Formula  System  Theory  Remark  Result
OH-terminated m-ZrO$_{2}$($\bar{1}$11) (4.5 bridging OH nm⁻²)  Si atom (bonded to 3 H and Si, and to 2 O of the surface) of intact adsorbed Si2H6, coverage 0.75 per nm²  HSE06 ΔSCF on r2SCAN+rVV10 geometries  not checked against measurements; a bond of the surface opens  chemical shift ΔE$_{b}$ of the silicon 2p3/2 binding energy relative to silicon bonded to 3 hydrogen atoms and to silicon in Si$_{2}$H$_{6}$ vapour -1.55 eV
reaction Mo((CH3)3CNH2)((CH3)3CN)(NH)* → Mo((CH3)3CN)(NH)* + (CH3)3CNH2* on Mo/N-terminated β-Mo2N(001)  -  harmonic transition-state theory on rev-vdW-DF2  this method missed its lab check on barriers  log10 of the forward rate constant in s⁻¹ at 200 °C 9.0; log10 of the forward rate constant in s⁻¹ at 300 °C 10.0; log10 of the forward rate constant in s⁻¹ at 400 °C 10.7